Calculations on La3 O16 Sr1 V4 [P-4m2] with HSE06 hybrid DFT yield a calculated band gap Eg of 0.34 eV. Calculations on Li1 Lu1 O8 W2 [P2/c] with r2SCAN meta-GGA yield a calculated band gap Eg of 4.02 eV. With HSE06 hybrid DFT, we obtain for Bi1 Ir1 Sb1 [P2_1/c] a calculated band gap Eg of 0.23 eV. With HSE06 hybrid DFT, we obtain for As2 Hg1 O7 Sr1 [P-1] a calculated band gap Eg of 3.20 eV.